With transition-state theory on rev-vdW-DF2//r2SCAN+rVV10, we obtain for HfCl4 adsorbed on a full inhibitor layer of methanesulfonic acid (bound by MeSO3H + OH* → CH3SO3* + H2O; 3.4 per nm²) on amorphous SiO$_2$ with 4.1 OH per 100 Å² of surface (supercell area of 1.45 nm²) (remark: not checked against measurements; one patch of a glass that a learned potential made; the slab has a lower form; with estimated vibrations) an activation energy of non-dissociative desorption at 250 °C (Arrhenius) of 0.95 eV, a 150 °C rate constant for desorption as the intact molecule, as log10(k/s⁻¹) of 7.4, a 250 °C rate constant for desorption as the intact molecule, as log10(k/s⁻¹) of 9.6 and a 350 °C rate constant for desorption as the intact molecule, as log10(k/s⁻¹) of 11.0.
With transition-state theory on rev-vdW-DF2//r2SCAN+rVV10, we obtain for MoO2Cl2 adsorbed on a full inhibitor layer of butyltrihydroxysilane (bound by Si(nBu)(OH)3 + OH* → SiC4H11O3* + H2O; 3.6 per nm²), less one molecule per cell, on amorphous Al$_2$O$_3$ with 7.2 OH per 100 Å² of surface (supercell area of 1.11 nm²) (remark: not checked against measurements; one patch of a glass that a learned potential made; the reference layer relaxed to a lower form; the slab has a lower form; with estimated vibrations) an activation energy of non-dissociative desorption at 400 °C (Arrhenius) of 0.69 eV, a 250 °C rate constant for desorption as the intact molecule, as log10(k/s⁻¹) of 10.6, a 400 °C rate constant for desorption as the intact molecule, as log10(k/s⁻¹) of 12.2 and a 550 °C rate constant for desorption as the intact molecule, as log10(k/s⁻¹) of 13.1.
With transition-state theory on HSE06-D3(BJ)//r2SCAN+rVV10, we obtain for Mo(CO)6 adsorbed on amorphous Si$_3$N$_4$ surface with 4.3 NH$_2$ nm⁻² and 4.3 NH nm⁻² (supercell area of 1.16 nm²) (remark: not checked against measurements; one patch of a glass that a learned potential made; the slab has a lower form) an activation energy of non-dissociative desorption at 250 °C (Arrhenius) of 0.56 eV, a 150 °C rate constant for desorption as the intact molecule, as log10(k/s⁻¹) of 10.1, a 250 °C rate constant for desorption as the intact molecule, as log10(k/s⁻¹) of 11.4, a 350 °C rate constant for desorption as the intact molecule, as log10(k/s⁻¹) of 12.3 and a 450 °C rate constant for desorption as the intact molecule, as log10(k/s⁻¹) of 12.9.
Calculations on methoxo(methyl)bis(methylcyclopentadienyl)hafnium adsorbed on a full inhibitor layer of bis(dimethylamino)dimethylsilane (bound by SiMe2(NMe2)2 → SiC6H17N2* + ½ H2; 1.9 per nm²), less one molecule per cell, on bare Ru(0001) (1.57 nm² cell) with transition-state theory on r2SCAN+rVV10 (remark: not checked against measurements; with estimated vibrations) yield an activation energy of non-dissociative desorption at 250 °C (Arrhenius) of 1.57 eV, a log₁₀ of the Arrhenius prefactor for desorption of the intact molecule, in s⁻¹, at 250 °C of 21.4, a 150 °C rate constant for desorption as the intact molecule, as log10(k/s⁻¹) of 2.7, a 250 °C rate constant for desorption as the intact molecule, as log10(k/s⁻¹) of 6.3 and a 350 °C rate constant for desorption as the intact molecule, as log10(k/s⁻¹) of 8.7.
With transition-state theory on rev-vdW-DF2//r2SCAN+rVV10, we obtain for bis(cyclopentadienyl)dihydridomolybdenum adsorbed on a full inhibitor layer of acetic acid (bound by AcOH → C2H3O2* + ½ H2; 5.6 per nm²), less one molecule per cell, on clean TiN(100) (supercell area of 1.78 nm²) (remark: not checked against measurements; with estimated vibrations) an activation energy of non-dissociative desorption at 250 °C (Arrhenius) of 0.88 eV, a 150 °C rate constant for desorption as the intact molecule, as log10(k/s⁻¹) of 6.5, a 250 °C rate constant for desorption as the intact molecule, as log10(k/s⁻¹) of 8.5 and a 350 °C rate constant for desorption as the intact molecule, as log10(k/s⁻¹) of 9.9.
With transition-state theory on r2SCAN+rVV10, we obtain for MoCl5 adsorbed on bare Cu(111) (0.88 nm² cell) an activation energy of non-dissociative desorption at 250 °C (Arrhenius) of 3.73 eV, a log₁₀ of the Arrhenius prefactor for desorption of the intact molecule, in s⁻¹, at 250 °C of 17.5, a 150 °C rate constant for desorption as the intact molecule, as log10(k/s⁻¹) of -27.0, a 250 °C rate constant for desorption as the intact molecule, as log10(k/s⁻¹) of -18.5, a 350 °C rate constant for desorption as the intact molecule, as log10(k/s⁻¹) of -12.7 and a 450 °C rate constant for desorption as the intact molecule, as log10(k/s⁻¹) of -8.6.
With transition-state theory on rev-vdW-DF2//r2SCAN+rVV10, we obtain for MoO2Cl2 adsorbed on a full inhibitor layer of hexanethiol (bound by HexSH → C6H13* + S* + ½ H2; 2.6 per nm²), less one molecule per cell, on pristine Mo(110) (supercell area of 1.54 nm²) (remark: not checked against measurements; the inhibitors move aside, over an unknown barrier; with estimated vibrations) an activation energy of non-dissociative desorption at 400 °C (Arrhenius) of 4.04 eV, a 250 °C rate constant for desorption as the intact molecule, as log10(k/s⁻¹) of -20.8, a 400 °C rate constant for desorption as the intact molecule, as log10(k/s⁻¹) of -12.1 and a 550 °C rate constant for desorption as the intact molecule, as log10(k/s⁻¹) of -6.6.
Calculations on 1-hexene adsorbed on amorphous HfO$_2$ with 6.7 OH per 100 Å² of surface (supercell area of 1.19 nm²) with transition-state theory on ωB97M-V//r2SCAN+rVV10 (remark: not checked against measurements; one patch of a glass that a learned potential made) yield an activation energy of non-dissociative desorption at 250 °C (Arrhenius) of 0.83 eV, a 150 °C rate constant for desorption as the intact molecule, as log10(k/s⁻¹) of 7.0, a 250 °C rate constant for desorption as the intact molecule, as log10(k/s⁻¹) of 8.9, a 350 °C rate constant for desorption as the intact molecule, as log10(k/s⁻¹) of 10.2 and a 450 °C rate constant for desorption as the intact molecule, as log10(k/s⁻¹) of 11.1.
Calculations on dicarbonyl(methylcyclopentadienyl)(nitrosyl)molybdenum adsorbed on a full inhibitor layer of acetylacetone (enol) (bound by Hacac → C5H7O2* + ½ H2; 2.7 per nm²) on pristine W(110) (supercell area of 1.48 nm²) with transition-state theory on optB88-vdW//r2SCAN+rVV10 (remark: not checked against measurements; with estimated vibrations) yield an activation energy of non-dissociative desorption at 250 °C (Arrhenius) of 0.59 eV, a 150 °C rate constant for desorption as the intact molecule, as log10(k/s⁻¹) of 10.9 and a 250 °C rate constant for desorption as the intact molecule, as log10(k/s⁻¹) of 12.2.
Calculations on trimethoxy(propyl)silane adsorbed on amorphous WO3 with 4.1 OH per nm² (a model of tungsten's native oxide) (1.46 nm² cell) with transition-state theory on ωB97M-V//r2SCAN+rVV10 (remark: not checked against measurements; one patch of a glass that a learned potential made) yield an activation energy of non-dissociative desorption at 250 °C (Arrhenius) of 1.15 eV, a 150 °C rate constant for desorption as the intact molecule, as log10(k/s⁻¹) of 6.2, a 250 °C rate constant for desorption as the intact molecule, as log10(k/s⁻¹) of 8.8, a 350 °C rate constant for desorption as the intact molecule, as log10(k/s⁻¹) of 10.6 and a 450 °C rate constant for desorption as the intact molecule, as log10(k/s⁻¹) of 11.8.